Computed values

crystal & space group & theory & remark & energy per atom referenced to the I212121 atomic arrangement [meV atom⁻¹] \\
\hline
SnSSe & Pc & MACE-MPA-0 (machine-learned potential) & - & -0.478 \\
GeSSe & Cc & r2SCAN & doubtful: it includes the strain energy of another functional's geometry & 1.033 \\
BeSiCO & Pm & r2SCAN & doubtful: it includes the strain energy of another functional's geometry & 134.8 \\
ordered Si$_{0.5}$Ge$_{0.5}$ & Pmma & LDA & - & 1.094 \\